Computed values

| Compound | Space group | System | Method | Result |
|---|---|---|---|---|
| Au4AgSn3 | Pmm2 | -2% uniaxial strain along [001] | r2SCAN meta-GGA | volume 22.1 Å^3/atom |
| tetragonal AlN₂Ta₂Ti | P4/nmm, tetragonal | - | PET-MAD-S 1.6 (machine-learned potential) | elastic stiffness constant C44 119.4 GPa; Poisson's ratio (Voigt–Reuss–Hill average) 0.299; polycrystalline longitudinal sound velocity 5.602 km s⁻¹; transverse sound velocity v_t of the polycrystalline aggregate 2.997 km s⁻¹; Θ_D (elastic) 432.4 K |